First-principles data

| compound | space group | system | theory | remark | isotropic ²⁵Mg hyperfine coupling a [MHz] | axial ²⁵Mg hyperfine coupling b (A∥ = a + 2b) [MHz] |
|---|---|---|---|---|---|---|
| wurtzite AlN | P6<sub>3</sub>mc | C<sub>N</sub>-Mg<sub>Al</sub> complex, charge -1, spin 1/2, about C3v symmetry, nucleus: Mg with 3 N at 2.01 to 2.02 Å and 1 C at 2.16 Å, part of the defect, 2.16 Å from the atom with the most spin | HSE06 | the isotropic part lacks core polarization | -13.7 | -3.74 |